Computed values

Crystal, Space group, Method, Result
scandium aluminum gallium nitride (Sc4AlGaN6), C2/m, DFT-r2SCAN, lowest optical phonon at the zone centre (negative if imaginary) 42.14 cm⁻¹; mean electronic relative permittivity 8.219; long-wavelength refractive index (mean over directions) 2.867
rutile SnO2, P42/mnm, DFT (LDA), lowest optical phonon at the zone centre (negative if imaginary) 98.11 cm⁻¹